First-principles data

Cd3ZnS2Se2 (Pm) | r2SCAN meta-GGA | calculated energy gap: 1.22 eV